[PBEsol+DMFT] LaTiAlGe2 in I-4m2, No. 119: maximum long-time d-shell magnetic moment in the paramagnetic phase = 0.274 μB, maximum equal-time d-shell moment = 1.656 μB, quasiparticle mass renormalisation = 1.133